Calculated properties

DFT (r2SCAN) run on zirconium nickel copper silicide (ZrNiCuSi2) in I-4m2, #119, substitutional Y impurity at the Zr site, 1 of 5 replaced finished: cell length a = 3.776 Å, length of lattice vector c = 9.889 Å, average of the 16 shortest interatomic distances from the doping site = 3.024 Å, volumetric strain based on volume per atom = 1.718 %
rev-vdW-DF2 run on AgO3S in C2/m, #12 finished: volume per atom = 15.8 A^3/atom
BLYP run on intermetallic ScCu9Ga2 in C2/m, #12, substitutional Hg impurity at the Ga site, 1 of 6 replaced finished: near-Fermi-level density of states (DOS, window half-width ≈ 0.4 eV) = 0.460 states/eV per atom
r2SCAN+D3(BJ) run on ordered WS1.5Se0.5 in R3m, #160 finished: c44 = 15.79 GPa, Poisson's ratio from the Hill-averaged bulk and shear moduli = 0.217
DFT (r2SCAN) run on hafnium nitride (HfN) in P63/mmc, #194, (10-10) surface plane, 8.1 Å thick finished: average distance from each atom to its closest neighbor = 2.206 Å, film thickness (nucleus to nucleus) = 6.790 Å, minimum atomic pair distance r_min = 2.170 Å
DFT (r2SCAN) run on intermetallic Mg3Ga in Pm-3m, #221, (111) surface plane, 12.4 Å thick finished: average distance from each atom to its closest neighbor = 3.011 Å, film thickness (nucleus to nucleus) = 10.11 Å, minimum atomic pair distance r_min = 2.980 Å
EAM (force field) run on intermetallic Ti8Ta4Co3Ni in I4/mmm, #139 finished: G_Hill = 35.37 GPa, E_VRH = 96.95 GPa, maximum zone-centre phonon frequency ω_max of the modelled cell = 273.9 1/cm, Poisson's ratio from the Hill-averaged bulk and shear moduli = 0.370, aggregate compressional wave velocity V_P = 4.458 km/s, polycrystalline transverse sound velocity = 2.023 km/s
PBEsol+DMFT run on Rb3NaRu2O8 in P-3m1, N substituting for O (2-fold site), 1 in 24 finished: maximum long-time d-shell magnetic moment in the paramagnetic phase = 1.291 μB, largest instantaneous d-electron local moment = 1.966 μB
rigid-ion Morse (force field) run on aluminum zirconium titanium oxide (Al4ZrTi2O12) in R-3, #148 finished: c44 = 128.0 GPa, maximum zone-centre phonon frequency ω_max of the modelled cell = 893.2 1/cm, mixing energy relative to Al4Ti3O12 and Al4Zr3O12 in the R-3 structure = -22.59 meV/atom, Poisson's ratio from the Hill-averaged bulk and shear moduli = 0.292, aggregate compressional wave velocity V_P = 9.750 km/s, polycrystalline transverse sound velocity = 5.286 km/s
DFT (r2SCAN) run on S2Sb5Se5 in C2/m, #12, (100) surface plane, 13.1 Å thick (remark: doubtful: it includes the strain energy of another functional's geometry) finished: surface energy σ = 0.11 J/m^2
hybrid DFT (HSE06) run on intermetallic Ta2WMn in Fm-3m, #225, (110) surface plane, 8.8 Å thick finished: calculated band gap = 0.00 eV
DFT (PBEsol) run on CaRh6As4 in P-6m2, neutral H interstitial, 33-atom cell finished: near-Fermi-level density of states (DOS, window half-width ≈ 0.4 eV) = 0.453 states/eV per atom